Computed values

Q: What does DFT-HSE06 give for the N_O-N_O associate in rhombohedral AlLaO₃ (charge-state-specific ground-state geometry) (remark: rough, as the host's stress is far from linear; not checked against measurements)?
A: The pressure derivative of the (+3/+2) level position above the valence-band maximum is -30 meV/GPa and the pressure coefficient of the energy separation from the (+3/+2) level up to the CBM is 21 meV/GPa.